DFT results

compound & symmetry & case & method & remark & result \\
\hline
YbPdBi & F-43m & (110) surface & r²SCAN+rVV10 & - & specific surface energy 1.13 J m-2 \\
WS$_2$ containing 10^20.6 Ta atoms/cm³, grown at 600 °C and anion richness 0.6 (0 = anion-poor, 1 = anion-rich) & - & - & VASP (PBEsol with hybrid band edges) & an upper limit & log10 of the compensating charge concentration in cm⁻³ 12 \\
ZrNiSi & F-43m & compare: structure & BEEF-vdW & - & E$_f$ (BEEF-vdW) -0.770 eV atom⁻¹; BEEF-vdW ensemble spread in E$_{form}$ 0.076 eV atom⁻¹; ensemble standard deviation of the energy relative to the lower-energy structure reported in its trial 108 meV atom⁻¹; fraction of the ensemble placing it below the lower-energy structure in its trial report 11 % \\
ThSn3N & R-3m & - & DFT-r2SCAN & - & mass density 7.88 g/cm3; energy relative to competing phases 149 meV atom⁻¹; cohesion energy 4.77 eV atom⁻¹; total DOS at the Fermi energy 0.40 per eV per atom \\
hexagonal Sc$_3$RuPt$_2$Sn$_3$ & No. 189 & - & DFT-r2SCAN & - & computed bandgap energy 0.00 eV \\
CeP2 & P21/c & - & r²SCAN+rVV10 & - & atomic volume 21.4 Å^3/atom \\
tetragonal Cs$_2$PdH$_4$ & No. 136 & H interstitial & the study of a defect (r²SCAN+rVV10, against HSE06's band edges) & - & defect formation energy (DFE) with E$_F$ at the center of the band gap, under defect-favoring growth conditions 1.11 eV \\
half-Heusler YPdBi & - & - & r²SCAN+rVV10 & - & mass density 9.11 g/cm3; energy relative to competing phases -137 meV atom⁻¹; cohesion energy 4.83 eV atom⁻¹ \\
tetragonal CeRuGe & No. 129 & - & DFT-r2SCAN & - & atomic volume 21.1 Å^3/atom \\
rhombohedral YInO$_2$ & No. 166 & - & DFT-r2SCAN & - & computed bandgap energy 1.00 eV \\
β-V$_2$N(10$\bar{1}$0) & No. 162 & - & DFT-r2SCAN & - & WF 3.37 eV \\
Hf-CHA (silica framework with 0 Ge) & - & - & our DFT code (rVV10) & - & magnitude of the H$_2$O adsorption energy 87.2 kJ/mol; magnitude of the CH$_3$CN adsorption energy 112 kJ/mol; mass density 1.75 g/cm3; largest free sphere diameter 3.5 Å \\
CaMgCl4 & P2/m & - & r²SCAN+rVV10 & - & atomic volume 24.9 Å^3/atom \\
tetragonal Rh$_5$AuGa$_4$ & No. 123 & - & DFT-PBEsol & - & mass density 11.90 g/cm3; total DOS at the Fermi energy 0.32 per eV per atom \\
WIr2 & Cmcm & - & DFT-r2SCAN & - & atomic volume 14.6 Å^3/atom \\
trigonal Rh$_2$GaGe$_2$ & No. 164 & - & DFT-r2SCAN & - & atomic volume 15.8 Å^3/atom \\